otherwise clean Si(001)-2×1, with one P atom in the nearest like top site that isn't bonded to the site, reaction SiH2* → SiH* + H* (decomposition of an adsorbed fragment; the group's H moves to a surface Si atom that is two bonds from its site) bridging the two atoms of one dimer (Si and Si), 2.36 nm² cell by r2SCAN+rVV10 (remark: not checked against measurements) -> reaction energy (negative = exothermic) -0.08 eV